Calculated properties

| Compound | System | Functional | Remark | Gallium 2p3/2 core-electron binding energy shift (ΔCEBE) from the same level in the substrate [eV] |
|---|---|---|---|---|
| pristine GaN(101̄0) | surface Ga atom (bonded to 3 N, and to Cl of the adsorbate; 0.2 Å below the adsorbate-free surface's top heavy atom; one of 3 alike) beside reacted Si2Cl6 (split into Cl4Si2 (on Ga and N) and 2 × Cl (on Ga)), surface concentration Γ = 1.01 nm⁻² | HSE06 ΔSCF on r2SCAN+rVV10 geometries | its lab check passed, but had no case like this; other products may be lower | 0.48 |
| OH-covered β-Ga₂O₃(010) (terminal hydroxyl density 5.8 nm⁻², bridging hydroxyl density 5.8 nm⁻²) | surface Ga atom (bonded to 5 O, and to O of the adsorbate; 1.7 Å below the adsorbate-free surface's top heavy atom) beside the adsorbed product of the step O-H* + AlMe2(OiPr) → O-AlMe(OiPr)* + CH4, surface concentration Γ = 0.73 nm⁻² | HSE06 ΔSCF on r2SCAN+rVV10 geometries | its lab check passed, but had no case like this; the product may have lower forms | 0.04 |